formula & space group & case & functional & remark & result \\
\hline
SiS2 & Pa-3 & (001) surface, 8.5 Å film & DFT (PBEsol) & doubtful: the cells may differ in a second way, such as a distortion that only some of them made, so their differences needn't come from the stated change & ⟨dNN⟩ 2.134 Å; geometric slab thickness excluding atomic radii 8.063 Å; shortest nearest-neighbor distance 2.084 Å \\
GaAl2P2As (100) surface & Imm2 & 11.7 Å thick layer & DFT (PBEsol) & - & ⟨dNN⟩ 2.359 Å; geometric slab thickness excluding atomic radii 10.40 Å; shortest nearest-neighbor distance 2.320 Å \\
WSSe & P-3m1 & sheet, 4 layers & r²SCAN+D3(BJ) & - & ⟨dNN⟩ 2.450 Å; thickness d from the bottommost to the topmost atom 22.32 Å; average layer-to-layer distance 6.344 Å \\
MgP2TiS6 & C2 & free-standing 2D crystal, 1 monolayer & PBE+D3(BJ) & not the ground state & ⟨dNN⟩ 2.160 Å; thickness d from the bottommost to the topmost atom 3.186 Å; unit-cell parameter a 6.013 Å \\